DFT results

| Crystal | Symmetry | Theory | Result |
|---|---|---|---|
| NpHAt2 | R3m | r²SCAN+rVV10 | modulus of the Np atomic spin moment with SO coupling 3.31 μ_B |
| monoclinic CrCuCsTeSe2 | P2_1/m | r²SCAN+rVV10 | modulus of the Cr atomic spin moment with SO coupling 2.87 μ_B; net spin moment μS from a spin-orbit calculation 2.71 μB per formula unit |
| monoclinic Zr2UK2Te6 | C2/m | r²SCAN+rVV10 | modulus of the U atomic spin moment with SO coupling 2.43 μ_B; modulus of the Zr atomic spin moment with SO coupling 0.37 μ_B |
| Na3Cr2USe6 | C2/m | r2SCAN | modulus of the Cr atomic spin moment with SO coupling 3.25 μ_B; modulus of the U atomic spin moment with SO coupling 2.13 μ_B; net spin moment μS from a spin-orbit calculation 8.89 μB per formula unit |
| triclinic VYbO3 | P-1 | r²SCAN+U | modulus of the Yb atomic spin moment with SO coupling 0.57 μ_B; net spin moment μS from a spin-orbit calculation 1.10 μB per formula unit |
| monoclinic Ir5CoV6 | C2/m | r2SCAN | modulus of the Co atomic spin moment with SO coupling 1.27 μ_B; net spin moment μS from a spin-orbit calculation 2.00 μB per formula unit |
| cubic PaAl4Cu3O12 | Im-3 | r2SCAN | modulus of the Cu atomic spin moment with SO coupling 0.47 μ_B; net spin moment μS from a spin-orbit calculation 2.00 μB per formula unit |
| tetragonal CoTi4Sb2 | I4/mcm | r2SCAN | modulus of the Ti atomic spin moment with SO coupling 0.36 μ_B |
| UPu2S5 | Pnma | r2SCAN | modulus of the U atomic spin moment with SO coupling 1.70 μ_B; modulus of the Pu atomic spin moment with SO coupling 4.63 μ_B; net spin moment μS from a spin-orbit calculation 11.59 μB per formula unit |
| NaTlNpBr6 | P-31c | r²SCAN+U | modulus of the Np atomic spin moment with SO coupling 2.84 μ_B; net spin moment μS from a spin-orbit calculation 2.88 μB per formula unit |
| monoclinic Pt3Co | C2/m | r2SCAN | modulus of the Co atomic spin moment with SO coupling 2.22 μ_B; modulus of the Pt atomic spin moment with SO coupling 0.28 μ_B; net spin moment μS from a spin-orbit calculation 2.92 μB per formula unit |
| orthorhombic CrSc2TeO8 | Cmmm | r2SCAN | modulus of the Cr atomic spin moment with SO coupling 1.71 μ_B |